DFT results

DFT-PBEsol run on W2CrMoO12 [#44] (remark: doubtful: the cell and its end members may not have kept one structure) finished: enthalpy of mixing ΔH_mix from the Imma end members WMoO6 and WCrO6 = 4.641 meV atom⁻¹